- one H atom on free-standing graphene with a six-atom hole (one ring) whose 6 rim atoms each carry one H: r²SCAN+rVV10 (remark: r2SCAN+rVV10 missed the one such barrier measured; changing places with one of the sheet's atoms may be far easier; changing places with one of the sheet's atoms is probably far easier) activation barrier for migration from the landing site through the 2D layer 2.10 eV, TS energy for crossing the sheet (free-atom reference) 0.06 eV, energy at the penetration saddle point, ½ H<sub>2</sub> reference 2.39 eV, E<sub>TS</sub> for crossing the sheet vs an adatom on the pristine sheet 0.91 eV
- Cd/1H-MoTe<sub>2</sub> monolayer with one upper-face Te monovacancy (one Cd atom, no substrate): RPBE on r²SCAN+rVV10 geometries (remark: not checked against measurements; assumes that the spin changes freely) E<sub>b</sub>(top→bottom) through the sheet, referenced to the landing site 3.16 eV, activation energy for passing through the sheet from below, starting from the landing site 2.79 eV